At the r2SCAN+rVV10 with HSE06 band edges level, monolayer zirconium disulfide stacked on monolayer molybdenum ditelluride (remark: unreliable, as it has next to no gap; this method failed a lab check: barrier for holes) shows a hole barrier from the lower sheet into the upper of 1.730 eV.

At the HSE06 + SOC level, Al0.75Ga0.25As0.3125Sb0.6875/Al0.25Ga0.75Sb on GaSb(001) shows an electron barrier from the first layer into the second of -0.073 eV, a hole barrier from the first layer into the second of -0.309 eV, a theoretical first layer's gap of 1.261 eV and a theoretical second layer's gap of 0.880 eV.

According to r2SCAN+rVV10, silver(111) bonded to molybdenum monoboride (110) has a work of separation of 2.30 J/m², a work of adhesion (at most twice the metal's surface energy) of 2.30 J/m², a contact angle of 31 degrees and a spacing of 1.91 Å.

According to r2SCAN with hybrid band edges, a-BO1.09N0.27/gallium nitride (remark: a learned potential made the glass) has a hole barrier of 0.941 eV.

According to r2SCAN+rVV10 with HSE06 band edges, orthorhombic silicon diselenide (110)/orthorhombic cesium lead bromide (010) has a valence offset (film less substrate) of -0.68 eV.

According to r2SCAN with HSE06 band edges, a film of VRh on zinc telluride (001) (remark: this method failed its lab check) has an electron barrier of 1.46 eV and a hole barrier of 0.50 eV.

At the r2SCAN+rVV10 level, α-W(100) deposited on cubic niobium monoxide (100) shows a work of separation of 4.91 J/m², a shortest distance across of 2.24 Å and a contact potential of 1.41 eV.

At the r2SCAN with hybrid band edges level, amorphous Ta2O5 on monolayer MoSe2 (remark: a learned potential made the glass; this method failed its lab check) shows an electron barrier of 0.66 eV and a hole barrier of 3.221 eV.

At the r2SCAN+rVV10 with HSE06 band edges level, a rhombohedral Bi4Se3(0001) contact on orthorhombic SrCaSn(001) (remark: this method failed a lab check: a barrier's change between two metals on one substrate) shows an electron barrier of 0.57 eV and a hole barrier of 0.05 eV.

According to r2SCAN+rVV10 with HSE06 band edges, Pm-3m YMg(100) on P4/nmm BiOI(001) (remark: this method failed a lab check: a barrier's change between two metals on one substrate) has a hole barrier of 1.67 eV.

At the r2SCAN+rVV10 with HSE06 band edges level, a tetragonal tungsten disilicide (001) contact on C-type lutetium oxide (100) (remark: this method failed a lab check: a barrier's change between two metals on one substrate) shows an electron barrier of 2.12 eV and a hole barrier of 3.60 eV.

At the r2SCAN level, a Rh3Sn/a-HfO2 stack (remark: a learned potential made the glass; this method failed a lab check: effective work function on HfO₂) shows an effective work function of 4.455 eV.

At the r2SCAN+rVV10 with HSE06 band edges level, gold(111)/monolayer WSi2N4 (remark: this method failed a lab check: a barrier's change between two contacts, against spectra) shows an electron barrier of 1.449 eV and a hole barrier of 1.245 eV.

At the r2SCAN with HSE06 band edges level, a film of ScCo2 on SiGe(110) (remark: this method failed its lab check) shows an electron barrier of 0.54 eV and a hole barrier of 0.50 eV.

At the r2SCAN+rVV10 level, R-3c Al2O3(0001) on monolayer MoS2 (remark: an idealized interface; this method failed its lab check) shows an inverse interface capacitance with frozen ions of 3.7 m²/F and an added equivalent oxide thickness with frozen ions of 1.3 Å.

At the r2SCAN level, Se in place of Ge at the interface of NiGe(010) on Ge(001) (0.78×10¹⁴ per cm²) (remark: the reference site may not be converged; an idealized interface; this method failed its lab check) shows a segregation energy (from the interior of Ge) of -1.48 eV and a segregation energy (from the interior of NiGe) of -0.60 eV.

At the r2SCAN+rVV10 level, delafossite PtCoO2(0001) deposited on monoclinic bismuth vanadate (110) shows a shortest distance across of 1.98 Å and an interface dipole of 0.87 eV.

At the r2SCAN level, TiN(001) film on In0.5Ga0.5As(001) substrate, S on the As site at the interface (at a coverage of 1.44 × 10¹⁴ atoms cm⁻²) (remark: the reference site may not be converged; an idealized interface; this method failed its lab check on Si and Ge) shows a segregation energy (from the interior of In0.5Ga0.5As) of -1.23 eV.

According to r2SCAN+rVV10, MAX-phase Zr2InN(0001) deposited on tetragonal InGaAs2(112) [zincblende (110)] has a shortest distance across of 2.63 Å and an interface dipole of 0.45 eV.

At the r2SCAN level, TiSi2 on Si(111), with segregated Hf shows an interface energy of 0.95 J/m².

According to HSE06 + SOC, the indium antimonide/In0.6875Al0.125Ga0.1875Sb interface, pseudomorphic on InSb(001) has an electron barrier from the first layer into the second of 0.062 eV, a hole barrier from the first layer into the second of -0.026 eV, a theoretical first layer's gap of 0.077 eV and a theoretical second layer's gap of 0.113 eV.

At the r2SCAN+rVV10 with HSE06 band edges level, a tetragonal Nb5Te4(110) contact on orthorhombic germanium selenide (100) (remark: this method failed a lab check: a barrier's change between two metals on one substrate) shows an electron barrier of 0.55 eV and a hole barrier of 0.78 eV.

According to r2SCAN with HSE06 band edges, Cr on ZnSe(001) (remark: this method failed a lab check: a barrier's change between two contacts on one III–V crystal; this method failed a lab check: a barrier's change between two nitrides or other such compounds on Si or Ge) has an electron barrier of 1.45 eV and a hole barrier of 0.84 eV. Experimentally, Cr on ZnSe has a Schottky barrier for electrons of 1.26 eV (Cr/Au contact, vapour-phase-grown ZnSe).

According to r2SCAN+rVV10, P63/mmc NiAs(10-10) on Fm-3m LaS(100) has a work of separation of 1.80 J/m², a shortest distance across of 2.90 Å and a contact potential of 3.07 eV.

At the r2SCAN+rVV10 with HSE06 band edges level, a rock-salt thorium monophosphide (100) contact on tetragonal zinc tin phosphide (100) (remark: this method failed a lab check: a barrier's change between two metals on one substrate) shows an electron barrier of 0.57 eV and a hole barrier of 1.15 eV.

According to r2SCAN with HSE06 band edges, a crystalline MoAlN2/a-ZrO2 stack, with 7 interfacial O atoms per nm² (remark: a learned potential made the glass; doubtful) has a hole barrier of 3.169 eV.

According to HSE06 + SOC, CdSe0.375Te0.625/MgSe0.25Te0.75 on Hg0.3125Mg0.6875Te(001) has an electron barrier from the first layer into the second of 1.139 eV, a hole barrier from the first layer into the second of 0.497 eV, a theoretical first layer's gap of 1.092 eV and a theoretical second layer's gap of 2.728 eV.

At the r2SCAN+rVV10 level, tantalum nitride (11-20) (P-6m2) deposited on orthorhombic strontium zinc oxide (001) shows a shortest distance across of 1.89 Å and an interface dipole of 1.44 eV.

At the r2SCAN with HSE06 band edges level, a film of indium triphosphide on AlGaN2(0001) (remark: this method failed its lab check) shows an electron barrier of 0.82 eV and a hole barrier of 3.36 eV.

According to HSE06 + SOC, GaAs0.125P0.875/GaP on GaAs0.625P0.375(001) has an electron barrier from the first layer into the second of -0.071 eV, a hole barrier from the first layer into the second of 0.050 eV, a theoretical first layer's gap of 1.853 eV and a theoretical second layer's gap of 1.832 eV.

At the r2SCAN+rVV10 with HSE06 band edges level, P63/mmc Hf(10-10) on Fd-3m Lu2Ti2O7(100) (remark: this method failed a lab check: a barrier's change between two metals on one substrate) shows an electron barrier of 0.39 eV and a hole barrier of 3.88 eV.

According to r2SCAN with hybrid band edges, a-Al0.9Si0.1O1.55/germanium (remark: a learned potential made the glass; this method failed its lab check) has an electron barrier of 2.883 eV and a hole barrier of 3.999 eV.